{"compound": "SrBe2Ge2", "space_group": "P4/nmm", "system": "compare: mixture", "method": "BEEF-vdW against the same mixture", "ΔE vs. competing-phase mixture (BEEF-vdW) [meV atom⁻¹]": 85}
{"compound": "TiMoB4", "space_group": "Immm", "system": "compare: mixture", "method": "BEEF-vdW against the same mixture", "ΔE vs. competing-phase mixture (BEEF-vdW) [meV atom⁻¹]": 30}